{"compound": "Y-Pt-Ga compound YPtGa4", "space_group": "P-1, triclinic", "method": "DFT-r2SCAN", "Fermi-level density of states g(EF) in the presence of SOC [per eV per atom]": 0.26}
{"compound": "Sr-Ca-Pt compound Sr2CaPt", "space_group": "Pnma, orthorhombic", "method": "DFT-r2SCAN", "Fermi-level density of states g(EF) in the presence of SOC [per eV per atom]": 0.61}
{"compound": "InSnF6 (indium tin fluoride)", "space_group": "Fm-3m, cubic", "method": "DFT-r2SCAN", "Fermi-level density of states g(EF) in the presence of SOC [per eV per atom]": 0.17}
{"compound": "TaNi5", "space_group": "Cmmm", "method": "DFT-r2SCAN", "Fermi-level density of states g(EF) in the presence of SOC [per eV per atom]": 0.72, "cohesive energy including spin-orbit coupling [eV/atom]": 5.26}
{"compound": "Ca-Mg-Ir compound CaMg8Ir4", "space_group": "I4/mmm, tetragonal", "method": "DFT-r2SCAN", "Fermi-level density of states g(EF) in the presence of SOC [per eV per atom]": 0.50, "cohesive energy including spin-orbit coupling [eV/atom]": 3.52}
{"compound": "Ti-Ta-Pt compound Ti5TaPt2", "space_group": "P-4m2, tetragonal", "method": "DFT-r2SCAN", "Fermi-level density of states g(EF) in the presence of SOC [per eV per atom]": 0.72, "cohesive energy including spin-orbit coupling [eV/atom]": 5.81}
{"compound": "Mg3Pt2Si4", "space_group": "C2/m", "method": "DFT-r2SCAN", "Fermi-level density of states g(EF) in the presence of SOC [per eV per atom]": 0.28, "cohesive energy including spin-orbit coupling [eV/atom]": 4.24}
{"compound": "Ni2RhSb (nickel rhodium antimonide)", "space_group": "I-4m2, tetragonal", "method": "DFT-r2SCAN", "Fermi-level density of states g(EF) in the presence of SOC [per eV per atom]": 0.69}
{"compound": "La2Pt4GaGe3 (lanthanum platinum gallium germanide)", "space_group": "P-4m2, tetragonal", "method": "DFT-r2SCAN", "Fermi-level density of states g(EF) in the presence of SOC [per eV per atom]": 0.49}
{"compound": "V-Ir-Pd compound V2IrPd", "space_group": "P4/mmm, tetragonal", "method": "DFT-r2SCAN", "Fermi-level density of states g(EF) in the presence of SOC [per eV per atom]": 0.74}
{"compound": "Cs2Pd2ThTe4 (cesium palladium thorium telluride)", "space_group": "C2/m, monoclinic", "method": "r2SCAN+rVV10", "Fermi-level density of states g(EF) in the presence of SOC [per eV per atom]": 0.40}
{"compound": "Sr-Ag-Sn compound Sr3Ag2Sn4", "space_group": "C2/m, monoclinic", "method": "DFT-r2SCAN", "Fermi-level density of states g(EF) in the presence of SOC [per eV per atom]": 0.54}
{"compound": "PrIr4B4 (praseodymium iridium boride)", "space_group": "P4_2/n, tetragonal", "method": "DFT-r2SCAN", "Fermi-level density of states g(EF) in the presence of SOC [per eV per atom]": 0.27}
{"compound": "Sc-Pt-Ga compound Sc2Pt2Ga", "space_group": "Immm, orthorhombic", "method": "DFT-r2SCAN", "Fermi-level density of states g(EF) in the presence of SOC [per eV per atom]": 0.52}
{"compound": "La2Ir4CuAs3", "space_group": "P-4m2", "method": "DFT-r2SCAN", "Fermi-level density of states g(EF) in the presence of SOC [per eV per atom]": 0.35}
{"compound": "Zr2MnPt3Si4 (zirconium manganese platinum silicide)", "space_group": "P-4m2, tetragonal", "method": "DFT-r2SCAN", "Fermi-level density of states g(EF) in the presence of SOC [per eV per atom]": 0.36, "cohesive energy including spin-orbit coupling [eV/atom]": 5.75}